Simulation summary

formula & system & functional & remark & EB(C 1s) (adsorbate-free surface E_vac = 0, calibrated to one experimental line) [eV] \\
\hline
amorphous SiO2 with 4.1 Si-CH3 per nm² & C atom (in a molecule with no bond to the surface; bonded to 2 C and S) of intact adsorbed PhSH, coverage 0.69 per nm² & PBEsol ΔSCF on r2SCAN+rVV10 geometries & its lab check passed, but had no case like this; one small patch, and a learned potential made the glass & 290.15 \\
bare Si(100), with buckled dimers (p(2×2)) & C atom (in CO; bonded to O, and to Si of the surface) of reacted Mo(CO)6 (split into C5MoO5 (on Si) and CO (on Si)), coverage 0.85 per nm² & r2SCAN ΔSCF on r2SCAN+rVV10 geometries & its lab check passed, but had no case like this; other products may be lower; less sure, as electrons probably drifted into a level that the hole pulls down & 291.75 \\